Computed values

HSE gives BrSb<sub>5</sub>Sr<sub>8</sub> in I-4 a theoretical least direct gap of 1.57 eV, a theoretical band gap with spin-orbit coupling of 1.40 eV and a theoretical least direct gap with spin-orbit coupling of 1.40 eV.

r²SCAN predicts that CaCu<sub>2</sub>Ni in R-3m has a volume of 17.4 Å³ per atom.

r²SCAN gives TlCr5S8 in C2/m a band centre from the valence band top (filled shells, S 3p) of -3.16 eV.

r²SCAN predicts that BrEuO<sub>3</sub>Te in Pnma has a mean Bader charge (Eu) of 2.13 e, a mean Bader charge (Te) of 2.36 e, a mean Bader charge (Br) of -0.70 e and a mean Bader charge (O) of -1.26 e.

r2SCAN+rVV10 predicts that Cl<sub>2</sub>F<sub>4</sub>SnTl<sub>2</sub> in C2/m has a distance to the next valence band of 0.15 eV.

r²SCAN predicts that In<sub>5</sub>Zn in Cmmm has a density of 7.18 g/cm³.

r²SCAN gives CuNi<sub>2</sub>Se<sub>4</sub> in Fd-3m a volume of 18.3 Å³ per atom.

r2SCAN+rVV10 gives Bi<sub>2</sub>SbZr<sub>3</sub> in Cmcm a volume of 24.5 Å³ per atom.

r²SCAN gives Ga<sub>2</sub>Zn<sub>5</sub> in Ibam an interband ε2 (3 eV) of 10 and an interband ε2 (5 eV) of 1.8.

r²SCAN gives La2CoPt in Amm2 an elastic constant (C11) of 81.9 GPa, an elastic constant (C12) of 51.4 GPa, an elastic constant (C13) of 62.3 GPa, an elastic constant (C22) of 83.0 GPa, an elastic constant (C23) of 45.8 GPa and an elastic constant (C33) of 81.2 GPa.

r²SCAN predicts that CNb<sub>3</sub>Sb in Cmcm has a states at the Fermi level per eV per atom of its element (Nb 4d) of 0.70, a states at the Fermi level per eV per atom of its element (C 2p) of 0.10, a states at the Fermi level per eV per atom of its element (Sb 5s) of 0.027 and a states at the Fermi level per eV per atom of its element (Sb 5p) of 0.13.

r²SCAN predicts that FeZn<sub>3</sub> in Pm-3m has an energy of formation of -0.02 eV per atom.

r2SCAN+U predicts that CrO<sub>4</sub>V<sub>2</sub> in I4<sub>1</sub>/a has a nearest neighbours (V–O) of 2.00 Å and a nearest neighbours (Cr–O) of 2.03 Å.

r²SCAN predicts that C<sub>3</sub>Hf<sub>4</sub>Sn in P6<sub>3</sub>/mmc has a plasma frequency of 4.24 eV, a rms Fermi velocity of 6.29 ×10⁵ m/s, a resistivity times mean free path of 18.9 ×10⁻¹⁶ Ω m², a lowest plasma frequency of 4.06 eV, a highest plasma frequency of 4.32 eV and a resistivity times mean free path along best axis of 18.8 ×10⁻¹⁶ Ω m².

r²SCAN gives MgYZn<sub>5</sub> in Pnma a mean Bader basin volume (Y) of 16.8 Å³, a mean Bader basin volume (Mg) of 6.4 Å³ and a mean Bader basin volume (Zn) of 19.1 Å³.

r²SCAN predicts that Ba<sub>12</sub>Ga<sub>7</sub>O in R-3 has a nearest neighbours (Ga–Ga) of 2.45 Å, a nearest neighbours (Ba–O) of 2.79 Å and a nearest neighbours (Ba–Ga) of 3.37 Å.